{"compound": "BiAs", "space_group": "P63/mmc", "method": "revPBE", "formation energy [eV/atom]": 0.1}